Calculated properties

gas-phase dissociative electron attachment e⁻ + WO(NMe2)2 → WO(NMe2)⁻ + NMe2 by PBE0-D3(BJ)//ωB97X-D3(BJ) (remark: not checked against measurements; a ground state's spin is unsure) -> Eth (thermochemical, 0 K) 3.02 eV
clean α-Al2O3(0001) surface, Cl atom (in Cl5Si2; bonded to Si; one of 2 alike) of reacted Si2Cl6 (split into Cl5Si2 (on Al and O) and Cl (on Al)), areal coverage of 0.73 per square nanometer by r2SCAN ΔSCF on r2SCAN+rVV10 geometries (remark: not checked against measurements; other products may be lower) -> EB(Cl 2p3/2) − EB(Cl 2p3/2, Cl bonded to Si in Si2Cl6 gas) -1.95 eV, Cl 2p3/2 BE shift, initial-state part (reference: Cl bonded to Si in gas-phase Si2Cl6) -1.08 eV, Cl 2p3/2 BE shift due to final-state effects, referenced to Cl bound to Si in Si2Cl6 vapor -0.87 eV